Calculated properties

transition-state theory on RPBE//r²SCAN+rVV10 gives the reaction O-SiMe(OMe)2* + H2O → O-SiMe(OH)(OMe)* + MeOH (co-reactant's ligand exchange; following O-H* + SiMe(OMe)3 → O-SiMe(OMe)2* + MeOH; the grafted Si is bonded to one O of the surface) on hydroxylated α-cristobalite SiO₂(101) (single silanols, 4.9 OH/nm²) (simulation box cross-sectional area: 1.63 nm2) (remark: r2SCAN+rVV10 missed its lab check on barriers; a higher saddle may lie on the way) a decadic logarithm of the rate of passage over the barrier (s⁻¹ per empty site) starting from gas at 1 Torr and 100 °C of -14.9, a decadic logarithm of the rate of passage over the barrier (s⁻¹ per empty site) starting from gas at 1 Torr and 200 °C of -11.7, a decadic logarithm of the rate of passage over the barrier (s⁻¹ per empty site) starting from gas at 1 Torr and 300 °C of -9.6, a decadic logarithm of the rate of passage over the barrier (s⁻¹ per empty site) starting from gas at 1 Torr and 400 °C of -8.1, a common logarithm of the rate coefficient in s⁻¹ for reaction from the adsorbed state at T = 100 °C of -7.6 and a common logarithm of the rate coefficient in s⁻¹ for reaction from the adsorbed state at T = 200 °C of -3.7.